Computed values

Task: estimate the rev-vdW-DF2 result for BH₂OC(CH₃)(CHC(CH₃)(O))* → acac* + BH₂* on Rh(211) (acac: acetylacetonate).
Answer: r(B···O) of the scissile bond in the transition structure 2.18 Å, absolute value of the transition-state imaginary frequency, frozen slab 229 1/cm, net atomic Bader charges summed over the adsorbate in the transition state -0.56 e and zero-point energy correction to the forward activation energy -0.07 eV

Task: estimate the rev-vdW-DF2 result for the surface reaction BO(ads) → B(ads) + O(ads) on Mo(321).
Answer: r(B···O) of the scissile bond in the transition structure 2.10 Å, absolute value of the transition-state imaginary frequency, frozen slab 330 1/cm, net atomic Bader charges summed over the adsorbate in the transition state -1.46 e and zero-point energy correction to the forward activation energy -0.03 eV